First-principles data

With r2SCAN+rVV10//rev-vdW-DF2, we obtain for the reaction TaCpN(CO)* → TaCpN* + CO* on N-terminated ε-TaN(10-11) (remark: the same calculation in rev-vdW-DF2 missed its lab check) an activation barrier from the adsorbed reactant of 0.68 eV.
With ωB97M-V//r2SCAN+rVV10, we obtain for the ligand transfer F* + AlCl(CH3)2 → CH3* + AlFCl(CH3), which hands CH3 to a top Hf atom (originally bonded to 6 F) on HfF₄(100) (A = 1.52 nm² per surface cell) (remark: not checked against measurements) an adsorption energy before reaction (negative if bound) of -1.82 eV, a reaction energy (from the separated reactants to the separated products) of 0.31 eV, a reaction energy (from the separated reactants to the adsorbed products, before desorption) of -1.57 eV and a desorption energy of the gaseous product of 1.87 eV.
With optB88-vdW//rev-vdW-DF2, we obtain for dissociation of adsorbed CH₃I into CH₃* and I* on Al-terminated Al₃Ti(110) (remark: not checked against measurements) a reaction energy (each species adsorbed separately) of -1.34 eV.
Calculations on the reaction O-Hf(C5H5)(NMe2)2* + NH3 → O-Hf(NH2)(NMe2)2* + CpH (co-reactant's ligand exchange; following O-H* + HfCp(NMe2)3 → O-Hf(C5H5)(NMe2)2* + HNMe2; the grafted Hf is bonded to one O of the surface) on α-cristobalite SiO2(101) with 4.9 single silanols per nm² (1.63 nm² cell) with r2SCAN+rVV10 yield a length of the new Hf-N bond in the product of 2.06 Å.